Calculated properties

* adsorbed CF2C(O)CC(CF3)O → adsorbed CF2C(O)CC(CF2)O + adsorbed F on η2-CuAl(001) with Al/Cu termination, lattice axes labelled so that b < c < a: rev-vdW-DF2 C-F distance in the transition state (breaking bond) 1.61 Å, magnitude of the transition state's imaginary frequency (rigid slab) 340 cm-1, net Bader charge on the adsorbate in the transition state -2.82 e, zero-point correction to the forward barrier -0.07 eV